Simulation summary

CsCuNiF5 (space group Imma) | r2SCAN+U | total magnetic moment per atom 0.12 μ_B/atom
CoPdP (space group P4/nmm) | r2SCAN | imaginary dielectric function ε2 (interband only) at 0.5 eV 46 | imaginary dielectric function ε2 (interband only) at 0.75 eV 40 | imaginary dielectric function ε2 (interband only) at 1 eV 30 | imaginary dielectric function ε2 (interband only) at 1.25 eV 24 | imaginary dielectric function ε2 (interband only) at 1.5 eV 24 | imaginary dielectric function ε2 (interband only) at 2 eV 14